Formula, Symmetry, Case, Method, Remark, Result, experiment
trigonal Cd2HgSSe2, P3m1, -, Stillinger-Weber (force field), -, lowest zone-centre optic mode frequency (negative when imaginary) 51.83 cm⁻¹, -
monoclinic FeSeS, P21/c, "P replacing S (P(S)), 1-in-8 replacement", SCAN+rVV10, doubtful: it includes the strain energy of another functional's geometry, energy of substitution 0.66 eV, -
hexagonal W2TiMoTe8, P-6m2, "neutral O interstitial (O(i)), calculated in a cell of 36 atoms", HSE12s, -, DOS near E_F (about ±0.4 eV) 0.156 states/eV per atom, -
Ba2Sc2Sb2P, I4/mmm, -, HSE06, -, DOS near E_F (about ±0.4 eV) 0.734 states/eV per atom, -
rhombohedral La2SeF2Cl2, R-3m, "nanosheet, number of layers: 2", rev-vdW-DF2, -, conduction band minimum below the vacuum level 4.17 eV, -
YCoSn, Pnma, "(100) surface, 14.4 Å film", PBEsol, -, theoretical energy band gap 0.00 eV, -
trigonal Sr3SSe2, P-3m1, -, HSE06, -, theoretical min. direct gap 3.727 eV, -
hexagonal Sc3Pd2Al3Si, P-62m, -, PBEsol, -, lowest zone-centre optic mode frequency (negative when imaginary) 108.9 cm⁻¹, -
MgCdSSe, Pmn21, "(100) surface, 6.2 Å film", MGGAC, -, ionization potential 6.51 eV, -
tetragonal Co3Pt, I4/mmm, "(100) surface plane, 5.4 Å slab", HSE06, "doubtful: the cells may be in different spin or electronic states, so their differences needn't come from the stated change", work function φ 4.45 eV, -
monoclinic ordered Ge0.5Si0.5O2, Cm, "B replacing Ge (B(Ge)), 16.7% B-doped", r2SCAN, -, theoretical max. energy gap near E_F 4.470 eV; theoretical energy separation between the highest filled and lowest empty states 0.680 eV, -
tetragonal TiMoCo6, P4/mmm, "neutral Ti-on-Co antisite (Ti(Co)) (next to 8 Co and 4 Ti), 32-atom host supercell, chemical potentials taken from the elemental phases", r2SCAN, -, ΔE_f 0.12 eV, -
tetragonal Mg4GaSn, P4/mmm, "(101) surface plane, 15.2 Å slab", r2SCAN, doubtful, DOS near E_F (about ±0.2 eV) 0.363 states/eV per atom, -
hcp Ru, P63/mmc, "Ir substituting for Ru, 1 in 36", SevenNet-0 (machine-learned potential), -, energy of substitution -0.05 eV, -
211 MAX phase Ta2AlC, -, "(11-20) surface plane, 4.6 Å slab", HSE06, -, theoretical energy band gap 0.00 eV, "bulk Ta2AlC (211 MAX phase, P63/mmc): band gap = 0 eV (a metal, no gap)"
orthorhombic ordered Zr0.25Ti0.75N, Pmmm, "Bi replacing Ti (Bi(Ti)) (site 1 of 2), 1-in-12 replacement", r2SCAN, -, DOS near E_F (about ±0.4 eV) 0.355 states/eV per atom, -
Nb2Pt3S8Se2, P-3m1, "neutral Se vacancy, 45-atom cell, from the pure elements", optB88-vdW, doubtful: it includes the strain energy of another functional's geometry, ΔE_f 1.37 eV, -
monoclinic IrPtPd2Ge4, Pm, -, LAK, doubtful: it includes the strain energy of another functional's geometry, formation energy from the elements -0.35 eV/atom, -
trigonal zinc sulfide, P3m1, "Ta replacing Zn (Ta(Zn)) (site 2 of 8), 1-in-24 replacement", HSE06, -, energy of substitution 3.53 eV, -
V5Pd, C2/m, -, SevenNet-l3i5 (machine-learned potential), -, G_Hill 29.21 GPa; E_Hill 82.65 GPa; ν (Hill average) 0.415; polycrystalline longitudinal sound velocity 5.261 km/s; shear sound speed (polycrystalline) 2.007 km/s; elastic Debye temperature θ_D 282.7 K, -
orthorhombic magnesium orthostannate, Cmc21, -, rigid-ion Morse (force field), -, volume per atom 10.8 Å3/atom, -
SrAg5In, I-4m2, "(100) surface, 7.2 Å film", vdW-DF-C09, doubtful: it includes the strain energy of another functional's geometry, E_surf 1.18 J m⁻², -
tetragonal cerium disilicide, I41/amd, "(110) surface plane, 5.7 Å slab", BEEF-vdW, doubtful: it includes the strain energy of another functional's geometry, E_surf 1.08 J m⁻², -
cubic Cu3SbS4, P-43m, -, r2SCAN, -, a 5.371 angstrom, -
Ta4NbN5, Cm, -, r2SCAN, -, a 12.61 angstrom; b-axis lattice constant 2.940 angstrom; c 5.851 angstrom, -
PbHfO3, R-3, "(10-11) surface, 13.9 Å film", PBEsol, -, ionization potential 5.40 eV, -
tetragonal CaMgCu, P4/nmm, "(100) surface plane, 12.7 Å slab", HSE06, -, DOS near E_F (about ±0.2 eV) 0.470 states/eV per atom, -
trigonal ordered Sr0.5Ca0.5ZnSn, P3m1, -, TASK, -, DOS near E_F (about ±0.2 eV) 0.060 states/eV per atom, -
tetragonal Y2RuCoSi2, P-4m2, "neutral H interstitial (H(i)), calculated in a cell of 24 atoms", HISS, -, DOS near E_F (about ±0.4 eV) 0.336 states/eV per atom, -
c-indium oxide, -, -, HSE06, -, formation energy from the elements -1.63 eV/atom, "formation enthalpy = -221.3 kcal/mol, or -1.919 eV/atom (298 K)"
Cd2ZnHg5S6Se2, P1, -, PBEsol, -, volume per atom 25.3 Å3/atom, -
TiAl2, P63/mmc, "neutral Al vacancy (site 2 of 2), 36-atom cell", MS-PBEl, -, DOS near E_F (about ±0.4 eV) 0.605 states/eV per atom, -